Simulation summary

PBE0@PBE gives HfS3SeZr in P3m1 a calculated E_gap of 2.0 eV.
PW91 predicts that gallium bismuthide (GaBi) in F-43m (on the lattice of GaSb) has a calculated E_gap of 0.0 eV.